Calculated properties

Q: What does BLYP give for Sr₂HfSbO₆ in P2₁/c?
A: The density of electronic states g(E) within roughly 0.4 eV on either side of the Fermi level is 0.200 states/eV per atom.